First-principles data

At the hybrid DFT (HSE06) level, Zn4SSeTe2 in I-4 shows a calculated largest eigenvalue gap in the neighborhood of the Fermi level of 2.346 eV and a calculated energy gap between occupied and unoccupied states of 2.346 eV.
At the PET-OMat-S (machine-learned potential) level, the neutral Hᵢ defect in ordered In₁.₅Ga₀.₅NAs in Cm (48-atom cell, chemical potentials of the pure elements) shows a formation energy E_f of -0.34 eV.
At the hybrid DFT (HSE06) level, Nb1 Ni8 in I4/mmm shows a density of electronic states g(E) within roughly 0.2 eV on either side of the Fermi level of 0.328 states/eV per atom, a spin polarisation near the Fermi level of -18.72 % and a largest local spin magnetic moment μ_spin of 0.605 Bohr magnetons.
At the SevenNet-l3i5 (machine-learned potential) level, V3MnGa2C2 in P3m1 shows a formation enthalpy of -0.43 eV atom⁻¹.
At the HSEsol level, RbK4CuSb2 in R-3m shows a calculated energy band gap of 1.35 eV.
According to MACE-MPA-0 (machine-learned potential), Co3 Fe1 La4 N4 Sn4 in I-42m has an average volume per atom of 18.0 Å³/atom.
At the rVV10 level, Re1 S5 Se1 Ta2 in Cm shows a lowest q = 0 optical phonon frequency ν_opt (minus sign if imaginary) of 111.7 cm-1.
According to hybrid DFT (HSE06), CsRb2Ag3BiSb in R3m has a modulus of rigidity (Hill average) of 8.25 GPa, a VRH Young's modulus of 21.19 GPa, an energy relative to the composition-weighted average of CsRb₂Ag₃Bi₂ and CsRb₂Ag₃Sb₂ in their R-3m forms of 0.813 meV per atom, a Poisson's ratio from the Hill-averaged bulk and shear moduli of 0.283, a polycrystalline longitudinal sound velocity of 2.242 km s⁻¹ and a polycrystalline transverse sound velocity of 1.232 km s⁻¹.
At the DFT (r2SCAN) level, a neutral Co-on-Ag antisite in CoAgAl2 in Fm-3m (32-atom cell, from the pure elements) shows a formation energy E_f of -1.61 eV.
According to vdW-DF-cx, Hf1 Ir3 Sc2(110) surface in P4/mmm (d_slab = 4.4 Å) has a work function φ of 3.54 eV.
According to DFT (r2SCAN), the Hg_Ga defect in Cd1 Ga1 N1 O1 in Pca2₁ (1 of 8 replaced) has a substitution energy of 5.37 eV.
According to vdW-DF, Ir1 Mn1 Mo1 Si1(110) surface in F-43m (d_slab = 8.4 Å) (remark: doubtful) has a calculated energy band gap of 0.00 eV.